[r2SCAN+rVV10] VO(AsO4) (P4/nmm): magnetic moment per atom = 0.00 Bohr magnetons per atom
[r2SCAN] Ba3Sr9Bi4Br12 (Pmmm): calculated density = 4.37 g/cc, signed distance to the hull of all other phases (positive above) = 51 meV per atom, atomization energy per atom = 3.66 eV atom⁻¹
[r2SCAN] LaNiB (P4/nmm), (001) surface: WF = 3.22 eV
[r2SCAN] Sc3 Si4 W2 (No. 92): calculated density = 6.99 g/cc, signed distance to the hull of all other phases (positive above) = 16 meV per atom, atomization energy per atom = 5.86 eV atom⁻¹, density of states at the Fermi energy = 0.55 per eV per atom
[HSE06] Ag2 Hg1 S3 Sn1 Te1 (No. 8): calculated direct band gap = 0.66 eV
[r2SCAN+U] Na2 Ni1 O4 Zn1 (No. 13): reaction energy for O2 evolution = 0.92 eV per molecule, first-stage gravimetric O2 release capacity = 3.4 %
[RPBE] Cu1 La1 Pd2 S4 (No. 131), (100) surface: adsorption energy of atomic oxygen at the GGA-RPBE level = 1.22 eV, *CO adsorption energy ΔE from RPBE = -1.04 eV, difference in adsorption energy (O minus CO) calculated with the RPBE functional = 2.27 eV
[r2SCAN] Hf21TlSn3GeC14Sb10 (R3): calculated density = 9.16 g/cc, atomization energy per atom = 6.40 eV atom⁻¹, density of states at the Fermi energy = 0.199 per eV per atom
[r2SCAN] Ac1 Nb1 O4 (No. 88): static relative permittivity = 14.4
[r2SCAN, for its lowest face] Th3Te (Cmcm): E_surf = 0.73 J/m2, work function = 2.78 eV
[r2SCAN+rVV10] PbSb2(AsPO7)2(PO4)2 (R-3): V/N = 13.5 Å3/atom
[r2SCAN] Fe3 Mn2 Si3 (No. 63): maximum magnetic moment on an individual atom = 3.28 Bohr magnetons, saturation magnetization = 1.44 T, modulus of the electron spin polarization P(E_F) = 37 %, energy of the lowest non-ferromagnetic order relative to the ferromagnetic state = 30 meV per magnetic atom
[r2SCAN] YbPtInGa (Cmc21): V/N = 20.3 Å3/atom
[r2SCAN] Ca1 O7 Te2 (No. 152): formation enthalpy = -1.49 eV atom⁻¹
[r2SCAN] N4 Sc1 Ti3 (No. 65): formation enthalpy = -1.99 eV atom⁻¹
[r2SCAN+rVV10] Cl4 K1 Tl3 (No. 229), (321) surface: surface energy σ = 0.31 J/m2
[r2SCAN] B6 O18 Sr7 Zr1 (No. 148): G = 38 GPa, Young's modulus = 89 GPa
[HSE06] Ca1 Ge2 O5 (No. 61): calculated direct band gap = 4.34 eV
[r2SCAN] O4 Rh2 Tl1 (No. 62), (102) surface (remark: perhaps lowered by a distortion): surface energy σ = 0.90 J/m2
[r2SCAN+rVV10] Bi1 O3 Tl1 (No. 54): magnetic moment per atom = 0.00 Bohr magnetons per atom
[r2SCAN] AlAsO4 (P3121): compression modulus = 35 GPa [lab value: bulk modulus 36 GPa (trigonal)]
[HSE06] Zn2(NH2)F3 (Cmcm): calculated bandgap energy = 5.04 eV
[r2SCAN] Bi15 Gd1 O40 S8 (No. 1): V/N = 14.2 Å3/atom
[r2SCAN] Ba1 Bi1 Cl1 O2 (No. 63): magnetic moment per atom = 0.00 Bohr magnetons per atom